Computed values

thermal ALD of Mo5Si3 on Si-terminated Mo5Si3(110) from MoO2Br2, then Si3H8 (doses: 10 Pa for 2 s then 100 Pa for 10 s, with 5 s purges) was studied in a mean-field microkinetic model on optB88-vdW//rev-vdW-DF2 (worse than guessing on published processes) (remark: this model missed its lab check; some by-products' volatility is assumed; saturation is unsure, as dense layers rebuild the surface; no growth of Mo5Si3, with solid SiO2 favoured; that may be false, as this functional puts deposition too far uphill), where its net Mo growth per cycle (400 °C) equals 0.00 atoms/nm² and its net Si growth per cycle (400 °C) equals 0.00 atoms/nm².

Within a mean-field microkinetic model on r2SCAN+rVV10//rev-vdW-DF2 (worse than guessing on published processes), thermal atomic layer deposition of Mo on the (111) face of molybdenum from allyldicarbonyl(cyclopentadienyl)molybdenum(II) and then NH3 (doses: 10 Pa for 2 s then 100 Pa for 10 s, with 5 s purges) (remark: this model missed its lab check; the precursor already loosens a ligand as it lands; the model has no sink for the precursor's carbon, so any that stays limits growth; saturation is unsure, as dense layers rebuild the surface; no growth of Mo, with solid MoC favoured; that may be false, as this functional puts deposition too far uphill) is found to have a net Mo growth per cycle (300 °C) of 0.00 atoms/nm² and a net Mo growth per cycle (400 °C) of 0.00 atoms/nm².

Within a mean-field microkinetic model on optB88-vdW//rev-vdW-DF2 (worse than guessing on published processes), thermal MoOCl4/SiHCl3/H2 ALD of MoSi2 on tetragonal MoSi2(110) with Mo/Si termination (doses: 10 Pa for 2 s then 100 Pa for 10 s then 100 Pa for 10 s, with 5 s purges) (remark: this model missed its lab check; some by-products' volatility is assumed; no growth of MoSi2, with solid SiO2 favoured; that may be false, as this functional puts deposition too far uphill; the amount may depend on the film's assumed reach) is found to have a net Mo growth per cycle (300 °C) of 0.00 atoms/nm² and a net Si growth per cycle (300 °C) of 0.00 atoms/nm².